formula; space group; system; functional; remark; result; observed
CsRb2TaO8; I-42m; -; DFT-r2SCAN; -; electron effective mass 1.26 m_e; -
Cd3SSe2; I-4m2; neutral point defect V_Cd (next to 4 Se), 30-atom simulation cell, with respect to the elemental phases; DFT-r2SCAN; -; formation energy 3.92 eV; -
NbSiC2; R3m; (11-20) surface plane, d_slab = 4.8 Å; AM05; -; density of states within about 0.2 eV of the Fermi level 0.278 states/eV per atom; -
BiSb5Te9; Cm; -; PBE+D3(BJ); -; formation energy -0.14 eV/atom; -
hafnium zirconium oxide (HfZr3O8); Amm2; neutral point defect V_Zr (site 1 of 2), supercell size: 24 atoms; WC; -; "net spin moment of the cell 4 μB; largest spin moment on one atom 0.702 μB"; -
bcc Mo; -; (111) surface plane, d_slab = 7.3 Å; DFT-r2SCAN; -; density of states within about 0.2 eV of the Fermi level 0.923 states/eV per atom; -
beta-Sn3N4; -; -; DFT-PBEsol; -; lowest optical phonon at the zone centre (negative if imaginary) 13.90 cm⁻¹; -
As4S3Se3; Cm; sheet, 1 layer; DFT (LDA); doubtful: it includes the strain energy of another functional's geometry; formation energy -0.10 eV/atom; -
wurtzite MgO; P63mc; (11-20) surface plane, d_slab = 8.3 Å; DFT-PBEsol; -; electron affinity 2.52 eV; MgO (rocksalt, Fm-3m): electron affinity = 0.85 eV (300 K)
Au; -; film, in (111) orientation,, ~7 Å thick, outermost Au replaced by Cu; DFT (LDA); -; density of states within about 0.2 eV of the Fermi level 0.346 states/eV per atom; -
barium platinum gold arsenide (Ba2PtAuAs2); P-6m2; neutral point defect V_Au, 24-atom simulation cell, with respect to the elemental phases; PET-OMAD-S (machine-learned potential); -; formation energy 0.91 eV; -
zirconium copper silicide (ZrCuSi2); P4/nmm; point defect Al_Si (8-fold site), 1/16 substitution; DFT-r2SCAN; -; "lattice constant a 3.705 Å; lattice constant c 9.064 Å; mean distance from the doped site to its 8 nearest neighbours 2.766 Å; change in volume per atom 0.543 %"; -